First-principles data

* amorphous HfO2 with 6.7 OH per nm², inhibitor layer of 1-octanethiol (bound by OctSH + OH* → C8H17S* + H2O), 1.19 nm² cell, 0.8 molecules per nm²: r2SCAN+rVV10 (remark: one patch of a glass that a learned potential made) mean S-Hf bond length to the surface 2.68 angstrom, mean fragment charge (Bader) for the largest adsorbed piece of a molecule -0.62 e, shift in the slab cell's dipole moment on inhibitor coverage, relative to the uninhibited surface (positive end towards vacuum counted as positive) -0.12 e Å
* bare Ru(0001), reaction [C2H3O2]* + CoCp(CO)2 → [C2H3O2]Co(C5H5)(CO)* + CO (CoCp(CO)2 = dicarbonyl(cyclopentadienyl)cobalt) at a full inhibitor layer of acetic acid (bound by AcOH → C2H3O2* + ½ H2; 7.6 per nm²), less one molecule per cell,, 1.57 nm² cell: optB88-vdW//r2SCAN+rVV10 (remark: not checked against measurements) reaction energy from the separated reactants to the adsorbed products 1.46 eV
* amorphous SiO2 with 4.1 OH per nm², carrying the product of O-H* + CoCp(CO)2 → O-Co(CO)2* + CpH, reaction Co(CO)2* + H2 → CoH(CO)2* + H* (with that H on an atom that held the fragment), 1.45 nm² cell: HSE06-D3(BJ)//r2SCAN+rVV10 (remark: not checked against measurements; a higher saddle may lie on the way; a lower path may exist; one patch of a glass that a learned potential made; other bonds change too; the precursor's own reaction is doubtful; the slab has a lower form) activation barrier from the adsorbed state 0.76 eV, transition-state energy relative to the separated reactants 0.71 eV
* amorphous Al2O3 with 7.2 OH per nm², reaction O-H* + Ru(dmpd)2 → O-Ru(dmpd)* + Hdmpd (Ru(dmpd)2 = bis(2,4-dimethylpentadienyl)ruthenium), 2.22 nm² cell, gas at 10 Pa: transition-state theory on rev-vdW-DF2//r2SCAN+rVV10 (remark: this method missed its lab check on sticking probabilities; a lower path may exist; one patch of a glass that a learned potential made; the saddle may be that of another motion; the slab has a lower form) Arrhenius E<sub>a</sub> of the reaction from the adsorbed state at 250 °C 1.25 eV, log10 of the rate constant from the adsorbed state in s⁻¹ at 250 °C -0.1, log10 k<sub>r</sub> (reverse reaction, k<sub>r</sub> in s⁻¹) at 250 °C 8.4, decadic logarithm of the reaction probability per incident molecule at 250 °C -9.4
* Pt(111) (clean surface), reaction [C5H4N]* + Ru(tmm)(CO)3 → [C5H4N]Ru(tmm)(CO)2* + CO (Ru(tmm)(CO)3 = tricarbonyl(trimethylenemethane)ruthenium) at a full inhibitor layer of pyridine (bound by pyridine → C5H4N* + ½ H2; 4.2 per nm²), at a gas pressure of 10 Pa, in a 1.67 nm² simulation cell: transition-state theory on r2SCAN+rVV10 (remark: not checked against measurements; a structure isn't fully relaxed; from a constrained structure, not a true saddle; other bonds change too; the top may be a constrained point on the way into the layer; with estimated vibrations) log10(A / s⁻¹) for the reaction from the adsorbed state at 250 °C 11.8, log10 of the rate constant from the adsorbed state in s⁻¹ at 250 °C -14.0
* W(110) (clean surface), tetrakis(dimethylamido)hafnium adsorbed on a full inhibitor layer of pentanenitrile (bound by BuCN → C5H8N* + ½ H2; 2.7 per nm²), slab cell with a surface area of 1.48 nm²: optB88-vdW//r2SCAN+rVV10 (remark: not checked against measurements) energy of molecular adsorption, with negative values meaning bound -1.08 eV
* 4H-SiC(0001), with one H on each top Si atom, reaction Si-H* + MoCl5 → Si-Cl* + MoHCl4, 0.98 nm² cell: HSE06-D3(BJ)//r2SCAN+rVV10 with a ωB97M-V cluster correction (remark: r2SCAN+rVV10 missed its lab check on barriers; on the hexagonally stacked one of this polytype's two terraces) transition-state energy relative to the separated reactants 0.78 eV
* bare TiN(100) slab, reaction [C4H7O2]* + MoCl5 → Cl* + [C4H7O2]MoCl4* at a full inhibitor layer of butanoic acid (bound by nPrCOOH → C4H7O2* + ½ H2; 5.6 per nm²), at a gas pressure of 10 Pa, in a 1.78 nm² simulation cell: transition-state theory on optB88-vdW//r2SCAN+rVV10 (remark: not checked against measurements; each molecule is taken to wait as the bound ion; from a constrained structure, not a true saddle; with estimated vibrations) decadic logarithm of the reaction probability per incident molecule at 400 °C -22.5
* bare Cu(111), reaction [C6H6N]* + Ru(acac)2(CO)2 → acac* + [C6H6N]Ru(acac)(CO)2 (Ru(acac)2(CO)2 = bis(acetylacetonato)dicarbonylruthenium) at a full inhibitor layer of aniline (bound by aniline → C6H6N* + ½ H2; 5.4 per nm²), less one molecule per cell,, 1.48 nm² cell, gas at 10 Pa: transition-state theory on r2SCAN+rVV10 (remark: not checked against measurements; a surface atom is drawn up, over an unknown barrier; an inhibitor lifts off the surface, over an unknown barrier; from a constrained structure, not a true saddle; the final products' energy is unknown; with estimated vibrations) log10(r<sub>net</sub> / s⁻¹) per site at 150 °C, competing reactions neglected -33.5, log10(r<sub>net</sub> / s⁻¹) per site at 250 °C, competing reactions neglected -27.5, log10(r<sub>net</sub> / s⁻¹) per site at 350 °C, competing reactions neglected -23.4
* amorphous Si2N2O with 1.7 NH2, 3.4 OH and 3.4 NH per nm², reaction N-H* + Ru(dmbd)(CO)3 → N-Ru(CO)3(dmbd·H)* (Ru(dmbd)(CO)3 = tricarbonyl(2,3-dimethylbutadiene)ruthenium), 1.18 nm² cell: ωB97M-V//r2SCAN+rVV10 (remark: r2SCAN+rVV10 missed its lab check on barriers; a lower path may exist; its edge-sharing tetrahedra may be unusually reactive; one patch of a glass that a learned potential made; the slab has a lower form) activation barrier from the adsorbed state 2.12 eV, transition-state energy relative to the separated reactants 1.22 eV
* amorphous MoO<sub>3</sub> with 4.1 OH/nm² (model of the native oxide on Mo), reaction O-H* + Ru(tmm)(CO)3 → O-Ru(CO)3(tmm·H)* (Ru(tmm)(CO)3 = tricarbonyl(trimethylenemethane)ruthenium) at a full inhibitor layer of butanethiol (bound by BuSH + OH* → C4H9S* + H2O; 4.1 per nm²), less one molecule per cell,, at a gas pressure of 10 Pa, in a 1.46 nm² simulation cell: transition-state theory on r2SCAN+rVV10 (remark: not checked against measurements; from a constrained structure, not a true saddle; one patch of a glass that a learned potential made; the product can fall back, so it assumes a further step that takes 1 s; with estimated vibrations) log10(r<sub>net</sub> / s⁻¹) per site at 150 °C, competing reactions neglected -11.5, log10(r<sub>net</sub> / s⁻¹) per site at 250 °C, competing reactions neglected -9.6, log10(r<sub>net</sub> / s⁻¹) per site at 350 °C, competing reactions neglected -9.8